When the etch step (*Si)SiBr3 + HBr(g) → *SiH + SiBr4(g) (HBr breaking the last Si-Si back bond; once the site has reacted with 2 HBr) on Si(100)-(2×1), with one H on each dimer atom (1.18 nm² cell) is calculated with HSE06-D3(BJ)//r2SCAN+rVV10 (remark: its k-points omit Γ, so the gap may be too wide), the computed electronic band gap of the thin slab prior to the step, with surface states included is 2.24 eV, the E_HOMO (slab, before reaction, vs. vacuum) is -5.80 eV, the energy of the lowest unoccupied state of the initial slab, referenced to vacuum is -3.57 eV and the computed band gap of the thin slab at the transition state, including surface states is 1.50 eV.
We ran HSE06-D3(BJ)//r2SCAN+rVV10 on the etch step (*O)SiF3 + CF2(g) → SiF3-CF2-*O (CF2 inserting into the Si-O back bond; once the site has reacted with 1 HF) on SiO2 (amorphous, F coverage 4.1 nm⁻²) (at a site with one Si that starts bonded to F at 1.56, F at 1.57, F at 1.57 and O at 1.61 Å, whose 1.61 Å bond breaks, 1.45 nm² cell) (remark: one edge is a state of the slab's back; one patch of a glass that a learned potential made; one site of one small amorphous model; the surface is metastable, as it has a lower form) and found that its computed electronic band gap of the thin slab prior to the step, with surface states included is 7.62 eV, its E_HOMO (slab, before reaction, vs. vacuum) is -9.85 eV, its energy of the lowest unoccupied state of the initial slab, referenced to vacuum is -2.23 eV, its computed band gap of the thin slab at the transition state, including surface states is 6.31 eV and its computed HOMO–LUMO gap of the thin slab with the reaction products adsorbed, including surface states is 7.65 eV.